First-principles data

Q: What does SevenNet-l3i5 (machine-learned potential) give for Cu5As in R32?
A: The enthalpy of formation is 0.05 eV atom⁻¹.

Task: estimate the rev-vdW-DF2 result for MgSn3O4 in R3m.
Answer: hole effective mass (harmonic mean over directions) 0.579 m_e

Task: estimate the SevenNet-0 (machine-learned potential) result for Ta2O4S in C2/m (at 1.5 GPa).
Answer: mean atomic volume 21.0 Å³ per atom

Q: What does GGA-PBEsol give for VTaNb2O8 in Cmm2 (remark: not the ground state)?
A: The enthalpy of formation is -2.62 eV atom⁻¹.

Q: What does GGA-PBE give for SnTiBa2O6 in P4mm (biaxial ε_∥ = -0.5%, (001) plane)?
A: The mean atomic volume is 13.9 Å³ per atom.

Task: estimate the GGA-PBEsol result for a sheet of Ga2In2SSe3 (biaxial strain ε_∥ = +1.5%) (remark: doubtful).
Answer: hole effective mass (harmonic mean over directions) 2.494 m_e

Task: estimate the GGA-PBE result for CoFe2Mn in P3m1.
Answer: net magnetic moment μ 0.38 μB per atom

Task: estimate the PET-OMAD-S (machine-learned potential) result for TaBaO3 in Pm-3m.
Answer: modulus of rigidity (Hill average) 95.01 GPa, VRH Young's modulus 244.7 GPa, second-order elastic constant C11 377.8 GPa, second-order elastic constant C12 99.60 GPa, second-order elastic constant C44 73.30 GPa and Poisson's ratio (Voigt–Reuss–Hill average) 0.288

Q: What does LAK give for ordered Hf0.25Zr0.75C in Pm-3m?
A: The calculated electronic band gap is 0.00 eV.

Task: estimate the HSE result for Cd4SSeTe2 in P3m1 (uniaxial strain ∥ [0001]: -2%).
Answer: calculated electronic band gap 0.83 eV

Task: estimate the r2SCAN0 result for HfTi3O8 in Cmmm (on the lattice of GeTi3O8).
Answer: calculated electronic band gap 4.79 eV

Task: estimate the SevenNet-0 (machine-learned potential) result for cadmium tetraphosphide (CdP4) in P2_1/c (uniaxial strain ∥ [001]: +2.25%).
Answer: strain-induced change in total energy 1.042 meV atom⁻¹ and uniaxial stress (+ tensile, − compressive) 0.731 GPa

Q: What does EAM (force field) give for Al6CuAg in P4/mmm (biaxial ε_∥ = -0.8%, (001) plane)?
A: The strain-induced change in total energy is 0.794 meV atom⁻¹ and the average in-plane stress (σ_xx + σ_yy)/2 (tensile > 0) is -0.985 GPa.

Task: estimate the RPBE result for Si in Ia-3 (remark: doubtful: it includes the strain energy of another functional's geometry).
Answer: E − E_lonsdaleite 164.9 meV atom⁻¹

Task: estimate the rVV10 result for V2Pb2Te5 in P-3m1.
Answer: D(E) averaged from about 0.2 eV below to about 0.2 eV above E_F 0.756 states/eV per atom, DOS spin polarization near E_F 91.32 % and highest spin magnetic moment among all atomic sites 2.085 μB

Task: estimate the vdW-DF2 result for L12 PtNi3.
Answer: B_0 159 GPa